Calculated properties

According to r2SCAN, the (151) surface of Mn2Rh (Cmcm) has a γ_surf of 2.04 J/m².

According to r2SCAN, the (22-1) surface of LuNiC2 (Cm) (no spin) has a γ_surf of 1.83 J/m².

At the r2SCAN level, the (401) surface of ScNi3Si2 (C2/m) shows a γ_surf of 2.03 J/m².

At the r2SCAN level, the (102) surface of Li2O (Pnma) shows a γ_surf of 0.92 J/m².

At the r2SCAN level, the (100) surface of Ta4NiGa (P4/mcc) (alternative termination, non-spin-polarized) shows a γ_surf of 2.92 J/m².

At the r2SCAN+rVV10 level, the (20-21) surface of Sc3GeN2 (P63/mmc) shows a γ_surf of 1.76 J/m².

At the r2SCAN level, the (101) surface of Ni2GeP (Pbcm) (no spin) shows a γ_surf of 1.30 J/m².

At the r2SCAN level, the (021) surface of ordered Cs0.75Na0.25Pb (Cmcm) (remark: perhaps lowered by a distortion) shows a γ_surf of 0.18 J/m².

According to r2SCAN, the (101) surface of Na4SiO4 (P-1) has a γ_surf of 0.60 J/m².

At the r2SCAN+U level, the (120) surface of β-BiFeO3 (Pnma) shows a γ_surf of 0.75 J/m².

According to r2SCAN, the (213) surface of La5Ag3 (I4/mcm) has a γ_surf of 0.80 J/m².

At the r2SCAN level, the (001) surface of CaTcO3 (Pnma) shows a γ_surf of 1.61 J/m².

According to r2SCAN, the (01-12) surface of Mg2Rh3Si (R-3m) has a γ_surf of 1.60 J/m².

According to r2SCAN, the (100) surface of YFe4Al8 (I4/mmm) has a γ_surf of 1.64 J/m².

At the r2SCAN level, the (20-21) surface of alpha-titanium aluminium carbide 312 shows a γ_surf of 2.26 J/m².

At the r2SCAN level, the (100) surface of Zn2GeS4 (I-42m) shows a γ_surf of 0.45 J/m².

According to r2SCAN, the (101) surface of Li2Sr2Nb3O10 (I4/mmm) has a γ_surf of 1.05 J/m².

At the r2SCAN level, the (10-17) surface of Li4CdO3 (R-3m) shows a γ_surf of 0.83 J/m².

At the r2SCAN level, the (100) surface of RbMg4Sn3 (P4/mmm) shows a γ_surf of 0.60 J/m².

At the r2SCAN+rVV10 level, the (131) surface of BaPtAs2 (Cmcm) shows a γ_surf of 0.79 J/m².

According to r2SCAN, the (11-21) surface of HfMnGe (P-62m) has a γ_surf of 1.79 J/m².

At the r2SCAN level, the (102) surface of ordered Hf0.5Zr0.5O2 (P21) shows a γ_surf of 1.50 J/m².

According to r2SCAN+rVV10, the (0001) surface of Mg2BiN (R-3m) has a γ_surf of 0.94 J/m².

According to r2SCAN, the (01-14) surface of Y3ZnIn2 (P-3m1) has a γ_surf of 1.02 J/m².